Computed values

With optB88-vdW, we obtain for ordered Sn$_{0.25}$Ge$_{0.75}$S$_{0.5}$Se$_{0.5}$ (Pm) (remark: without LO-TO splitting) a highest optical phonon frequency at Γ of 284 cm⁻¹.
Calculations on Ti$_{3}$NbO$_{8}$ (C222) (strained +1.5% in shear between [100] and [010]) with GGA-PBE yield a maximum local spin moment of 0.161 Bohr magnetons, a strain energy of 0.354 meV atom⁻¹ and a shearing stress (τ) of 0.618 GPa.
Calculations on ordered Ge$_{0.875}$Si$_{0.125}$ (Cmm2) ((001)-plane biaxial strain: +2%) with HSE03 yield a computed direct gap E$_{g}$,dir of 0.344 eV.
Calculations on ReMoS$_{4}$ (P$\bar{6}$m2) with PBE+D3(BJ) yield a cell parameter a of 3.139 Å, a unit cell dimension c of 11.92 Å, a density ρ of 6.698 g/cm3 and an average nearest-neighbor distance ⟨d$_{NN}$⟩ of 2.398 Å.
Calculations on RuZrN$_{2}$ (P4/mmm) (in the ZrCrN$_{2}$ lattice) with MACE-MPA-0 (machine-learned potential) yield a C44 of 47.39 GPa, a Poisson's ratio from the Hill-averaged bulk and shear moduli of 0.397, a longitudinal wave velocity of the polycrystalline aggregate of 7.342 km/s, a transverse sound velocity v$_{t}$ of the polycrystalline aggregate of 3.035 km/s and a θ$_{D}$^el of 463.6 K.
With GGA-PBEsol, we obtain for TlLuS2 (R-3m) (+1% uniaxial strain along [0001]) an average lateral strain of -0.272 %.
With GGA-PBEsol, we obtain for B20 RuGe (P213) a cell parameter a of 4.831 Å, a density ρ of 10.23 g/cm3, an average nearest-neighbor distance ⟨d$_{NN}$⟩ of 2.448 Å, a shortest Ge–neighbor distance in the first coordination shell of 2.448 Å and a d$_{max}$ from Ge to its first coordination shell of 3.003 Å. Measurements on it find a = 4.846 Å (FeSi type, x-ray diffraction).
Calculations on GaAl3N4 (Pm) (+2% biaxial strain in the (010) plane, other dimensions held) with GGA-PBEsol (remark: without LO-TO splitting) yield a highest optical phonon frequency at Γ of 693 cm⁻¹.
With AM05, we obtain for Ge$_{3}$Si$_{2}$C (P3m1) an atomic volume of 18.4 Å^3/atom.
With PBE+D4, we obtain for ordered Ga$_{0.4}$Al$_{0.6}$P (I$\bar{4}$m2) a computed electronic band gap of 1.59 eV.
Calculations on ordered Cd$_{0.5}$Hg$_{0.5}$S (P3m1) ((0001)-plane biaxial strain: +0.75%) with DFT-LDA yield a strain energy of 0.797 meV atom⁻¹ and an average in-plane stress (tensile positive) of 0.691 GPa.
With PBE+U, we obtain for WHfO$_{5}$ (Pmc2$_{1}$) (remark: doubtful) a hole effective mass (harmonic mean over directions) of 8.820 m0.
With GGA-PBE, we obtain for VZrN$_{2}$ (Imm2) a net spin moment of 0.17 μ_B/atom.
Calculations on La2BiO2 (I4/mmm) with r2SCAN+rVV10 (remark: doubtful: it includes the strain energy of another functional's geometry) yield an E$_{form}$ of -3.01 eV per atom.
Calculations on InScYN$_{3}$ (I4mm) ((110)-plane biaxial strain: +3%) with PET-OMat-S (machine-learned potential) yield a strain energy of 18.27 meV atom⁻¹ and an average in-plane stress (tensile positive) of 6.676 GPa.
Calculations on Sn$_{8}$AuPd (C222) with GGA-PBEsol yield an E$_{form}$ of -0.21 eV per atom.
Calculations on NbWTe4 (P-6m2) with rev-vdW-DF2 yield a density of states within about 0.2 eV of the Fermi energy of 0.594 states/eV per atom.
Calculations on PrCd$_{3}$ (R$\bar{3}$m) with r²SCAN yield a computed electronic band gap of 0.00 eV.
Calculations on Heusler InNi$_{2}$Mg ((001)-plane biaxial strain: -1.5%) with GGA-PBE yield a density ρ of 7.232 g/cm3, an average nearest-neighbor distance ⟨d$_{NN}$⟩ of 2.675 Å, a shortest In–neighbor distance in the first coordination shell of 2.675 Å, a d$_{max}$ from In to its first coordination shell of 2.675 Å and a strain perpendicular to the (001) plane of 2.466 %.
Calculations on LaYO3 (P3m1) with GGA-PBE yield a cell parameter a of 3.816 Å, a unit cell dimension c of 6.054 Å, a density ρ of 6.000 g/cm3, an average nearest-neighbor distance ⟨d$_{NN}$⟩ of 2.334 Å, a shortest Y–neighbor distance in the first coordination shell of 2.231 Å and a d$_{max}$ from Y to its first coordination shell of 2.245 Å.
With r2SCAN+SOC, we obtain for AuCs$_{2}$SbCl$_{6}$ (P4/mmm) (3 GPa) (remark: doubtful) an electronic DOS g(E$_{F}$) of 0.094 states/eV per atom.
With GGA-PBEsol, we obtain for ZnMnO$_{2}$ (P3m1) (remark: not the ground state) a density of states within about 0.2 eV of the Fermi energy of 0.106 states/eV per atom, a spin polarization near the Fermi level of 78.52 % and a maximum local spin moment of 4.355 Bohr magnetons.
With GGA-PBE, we obtain for InSc$_{2}$YN$_{4}$ (P4mm) (7.5 GPa) a cell parameter a of 3.261 Å, a unit cell dimension c of 9.244 Å, a density ρ of 5.908 g/cm3, an average nearest-neighbor distance ⟨d$_{NN}$⟩ of 2.220 Å, a shortest Y–neighbor distance in the first coordination shell of 2.311 Å and a d$_{max}$ from Y to its first coordination shell of 2.407 Å.
With GGA-PBEsol, we obtain for Ti$_{2}$AlCuO$_{6}$ (R3) a Voigt–Reuss–Hill shear modulus of 81.18 GPa, a Young's modulus (Voigt–Reuss–Hill average) of 215.6 GPa, a C11 of 353.1 GPa, a C12 of 189.6 GPa and a C13 of 126.8 GPa.
Calculations on Zn$_{3}$CoO$_{4}$ (Pm) with GGA-PBEsol yield a net spin moment of 0.00 μ_B/atom.
With rVV10, we obtain for SnTiSr$_{2}$O$_{6}$ (Fm$\bar{3}$m) (remark: doubtful) an electron band mass of 3.26 m0.
Calculations on SnHfSi$_{4}$Ge$_{6}$ (C222) with SevenNet-l3i5 (machine-learned potential) yield a bulk modulus K of 71 GPa.
Calculations on CuIn2GeO6 (P-6m2) (-2.4% biaxial strain in the (0001) plane) with r²SCAN yield a net spin moment of 0.13 μ_B/atom.
Calculations on ordered In$_{0.5}$Ga$_{0.25}$Al$_{0.25}$Sb (Cm) with GGA-PBE yield an atomic volume of 33.2 Å^3/atom.
With GGA-PBEsol, we obtain for Sr2ZrTiO6 (I4/m) (at 3 GPa) an atomic volume of 12.5 Å^3/atom.
Calculations on ordered Sn$_{0.1}$Ge$_{0.8}$Si$_{0.1}$ (Cm) with PET-OMat-S (machine-learned potential) (remark: without LO-TO splitting) yield a highest optical phonon frequency at Γ of 361 cm⁻¹.
With rigid-ion Morse (force field), we obtain for BaSrTi2O6 (Fm-3m) (-1.5% uniaxial strain along [111]) (remark: without LO-TO splitting) a highest optical phonon frequency at Γ of 825 cm⁻¹.